DFT results

Formula; Space group; System; Method; Valence band maximum below the vacuum level [eV]
(100) KCuWS4 surface; I-4; -; DFT (r2SCAN); 5.77
Hg3As4O12Br2; P-1; (001) surface; r2SCAN+rVV10; 7.81
(112) ordered Hf0.25Zr0.75O2 surface; P-1; -; DFT (r2SCAN); 6.82
Li3Be2(PO4)F4; I-4; (100) surface; DFT (r2SCAN); 7.19
CaSiO3 (calcium metasilicate); Imma; (130) surface plane; DFT (r2SCAN); 6.27
(0001) Sc2Be3C3 surface; P63/mmc; -; DFT (r2SCAN); 3.38
BaWSe4; Pnma; (001) surface; r2SCAN+rVV10; 5.65
GeTc2O6; Pbcn; (310) surface; DFT (r2SCAN); 6.33
(101) PtSe surface; P42/mmc; -; DFT (r2SCAN); 5.41
(110) Li6BeI8 surface; Fm-3m; -; DFT (r2SCAN); 6.22
KTcO(AsO4); Pna21; (110) surface plane; DFT (r2SCAN); 4.70
(0001) CuBS2 surface; P63/m; -; DFT (r2SCAN); 5.46
(110) Mg2ZnTe3 surface; Cmc21; -; DFT (r2SCAN); 6.00
(010) Pb3Os2O8 surface; P2/m; -; DFT (r2SCAN); 4.62
CaCO3 (calcium carbonate); P-1; (001) surface plane; DFT (r2SCAN); 6.28
PbSe2 (lead diselenide); Pa-3; (100) surface plane; r2SCAN+rVV10; 4.53